DFT results

crystal & space group & system & method & remark & conduction-band effective mass [mₑ] \\
\hline
C2H12Ga2N2 & P21/c & +0.75% shear strain between [001] and [010] & r²SCAN+rVV10 & - & 1.01 \\
KAsSeTe & R3m & - & r2SCAN meta-GGA & - & 0.15 \\
CaB2GeO6 & R-3 & - & DFT (PBEsol) & - & 1.36 \\
Lu3NbO7 & Pnma & - & r²SCAN+D3(BJ)-ATM & doubtful & 2.62 \\
AgPbSeF & P4/nmm & - & DFT-LDA & doubtful & 0.31 \\
LiIn2AsS2 & I-4m2 & - & r2SCAN meta-GGA & - & 0.14 \\
Ag2CdSiS2Se2 & C2 & -0.8% biaxial strain in the (001) plane & mBJ & - & 0.24 \\
Na6AsPS8 & Pm & -2% uniaxial strain along [001] & vdW-DF-cx & doubtful & 2.07 \\
Pb4ZnSe3Te2 & R-3m & - & r2SCAN meta-GGA & doubtful & 0.21 \\
Pb4CdS3Se2 & I4mm & - & r2SCAN meta-GGA & - & 0.21 \\
Mg2SnO4 & C2/m & -0.75% uniaxial strain along [100] & r2SCAN meta-GGA & - & 0.32 \\
CdCN2 & P21/c & on the lattice of HgCN2 & rev-vdW-DF2 & doubtful & 0.82 \\
Ca2ScTaO6 & P4/mmm & - & DFT (PBEsol) & doubtful & 0.42 \\
Ge2SSe & Pmn21 & - & DFT-LDA & doubtful: it relaxed to a cell whose proportions differ from the given one's by over 8% & 0.20 \\
SrTaH7 & P21/m & - & DFT-LDA & doubtful & 2.30 \\
Na2AlH5 & P4/mmm & - & DFT (PBEsol) & - & 0.43 \\